ordered Cd0.6Hg0.4Se0.4Te0.6 (Cm); Stillinger-Weber (force field); average volume per atom: 31.4 Å³/atom
HfTi2VO8, slab model of the (001) surface, ~10 Å thick, indexed on the ordered crystal's axes; PBEsol; work function φ: 5.41 eV
BaSrHfNbO6 (F-43m); HISS (remark: doubtful); DOS near EF (about ±0.4 eV): 0.201 states/eV per atom
TiBr2 (Cm); rev-vdW-DF2 (remark: doubtful: it relaxed to a cell whose proportions differ from the given one's by over 8%); CBM effective mass: 1.06 mₑ
Zr3Pt3Al2Ga (Amm2); optB88-vdW (remark: doubtful: it includes the strain energy of another functional's geometry); formation energy referenced to the P-62m phases of ZrPtGa and ZrPtAl: -0.596 meV per atom
TaNi9Sb2 (P4/mmm), Nb_{Ta}, site fraction 1/4; r²SCAN; substitution energy: 0.29 eV
ordered GaAs0.4Sb0.6 (I-4m2); HSEsol; calculated lowest direct band-gap energy E_dir: 0.638 eV
AlB2-type ScB2 (P6/mmm), Sr substituting for Sc, 1 in 8; SCAN+rVV10; DOS near EF (about ±0.4 eV): 0.283 states/eV per atom
Y2CI2, Hf_{Y} in a sheet, site fraction 1/14; vdW-DF2 (remark: doubtful); work function φ: 4.59 eV
GeSiC (100) (I4_1md), 10.0 Å thick film; HSE06; DOS near EF (about ±0.2 eV): 0.215 states/eV per atom
Co3Ga (Pm-3m); SCAN+rVV10; magnetic moment: 1.09 μB/atom
Ti3Rh2In3 (P-62m), neutral In_{Ti}, 24-atom supercell, referenced to the pure elements; r²SCAN; energy of formation: 1.35 eV
VIr8Ni2 (C2/m); r²SCAN; average volume per atom: 13.5 Å³/atom
LaAg3Al (100) (I4mm), 8.6 Å thick film; r²SCAN; ⟨dNN⟩: 2.694 Å; distance between the top and bottom atomic planes of the slab: 6.811 Å; shortest nearest-neighbor distance: 2.501 Å
ordered SrHf0.5Zr0.5O3 (P4/m); r²SCAN; hole effective mass (harmonic mean over directions): 1.250 mₑ; GH: 103.1 GPa; Hill Young's modulus EH: 255.5 GPa; highest Γ-point phonon frequency of the simulation cell: 792.0 cm^-1; median energy of optical excitations: 9.188 eV; Poisson's ratio from the Hill-averaged bulk and shear moduli: 0.240
Nb5Se4 (001) (I4/m), 3.4 Å thick film; PBEsol; work function φ: 3.95 eV
Y7Ga3N2 (P2/m), Sn_{Ga} (16-fold site), site fraction 1/6; r²SCAN; DOS near EF (about ±0.4 eV): 0.382 states/eV per atom
Y5PdCu4 (P4/mmm); r²SCAN; formation enthalpy: -0.38 eV atom⁻¹
VIn3O6 (R3); HSE06 (remark: doubtful: it includes the strain energy of another functional's geometry); formation enthalpy: -1.92 eV atom⁻¹
PtNiAl3 (P3m1), neutral Vac_{Al} (site 1 of 9), 45-atom simulation cell; rev-vdW-DF2; DOS near EF (about ±0.4 eV): 0.281 states/eV per atom
BaIn2S2Se2 (Cccm), neutral Se vacancy, 28-atom cell, from the pure elements; HSE06 (remark: doubtful: it includes the strain energy of another functional's geometry); energy of formation: 2.71 eV
Ba3Hf2VO9 (P-3m1), neutral Va_{O} (next to 2 Hf), 30-atom simulation cell; SOGGA (remark: doubtful); DOS near EF (about ±0.4 eV): 0.285 states/eV per atom
Mg2Pb3S5 (C2/m), Bi_{Mg}, site fraction 1/6; LDA; calculated energy gap between occupied and unoccupied states: 0.000 eV
ordered Cd0.5Zn0.5O (P-4m2), neutral Vac_{O} (next to 4 Cd), 32-atom supercell, referenced to the pure elements; vdW-DF-C09; energy of formation: 2.54 eV